MnNiF$_6$ (space group No. 148) by r2SCAN meta-GGA -> volume 11 Å³ per atom
BaAg2SiSe2Te2 (space group C2) by SevenNet-l3i5 (machine-learned potential) -> volume 30 Å³ per atom
tetragonal Ti-Nb-W-Cu compound Ti2NbWCu2 (space group #99) by PET-OMat-S (machine-learned potential) -> volume 15 Å³ per atom
Zr6B3N2 (space group C2/m) by r2SCAN meta-GGA -> volume 15 Å³ per atom